Calculated properties

Formula, Case, Functional, Remark, "Hf 4f7/2 BE (vs. E_vac of the adsorbate-free surface, one-point calibration to experiment) [eV]"
a-HfO₂ functionalized with OH at 6.7 groups/nm², "surface Hf atom (bonded to 6 O, and to N of the adsorbate; 3.0 Å below the adsorbate-free surface's top heavy atom) beside the adsorbed product of the step O-Hf(NMe2)3* + H2O → O-Hf(NMe2)2(OH)* + HNMe2 (earlier: Hf(NMe2)4 binds at O-H and loses NMe2 as HNMe2), coverage = 0.84/nm2", PBEsol ΔSCF on r²SCAN+rVV10 geometries, "its lab check passed, but had no case like this; one small patch, and a learned potential made the glass; its calibration, in a metal, may not carry over; the product may have lower forms; less sure for a transition metal in a compound", 20.61